First-principles data

| Compound | Space group | Method | Mean hole mass within the layers in r2SCAN [mₑ] |
|---|---|---|---|
| MoSeTe | P63mc | derived from a calculation of effective masses (r²SCAN on HSE06+D3's structure, without spin-orbit coupling) | 0.79 |
| Mo2Te6W | R3m | derived from a calculation of effective masses (r²SCAN on HSE06+D3's structure, without spin-orbit coupling) | 1.32 |
| calcium hydride iodide | P4/nmm | derived from a calculation of effective masses (r²SCAN on HSE06+D3's structure, without spin-orbit coupling) | 1.79 |
| BrCuSe2 | P21/c | derived from a calculation of effective masses (r²SCAN on HSE06+D3's structure, without spin-orbit coupling) | 1.25 |
| CuITe2 | P21/c | derived from a calculation of effective masses (r²SCAN on HSE06+D3's structure, without spin-orbit coupling) | 1.26 |
| 1T-HfS2 | P-3m1 | derived from a calculation of effective masses (r²SCAN on HSE06+D3's structure, without spin-orbit coupling) | 2.47 |
| TlHS | Cmc21 | derived from a calculation of effective masses (r²SCAN on HSE06+D3's structure, without spin-orbit coupling) | 0.32 |
| Sn2SeS | Pmc21 | derived from a calculation of effective masses (r²SCAN on HSE06+D3's structure, without spin-orbit coupling) | 0.27 |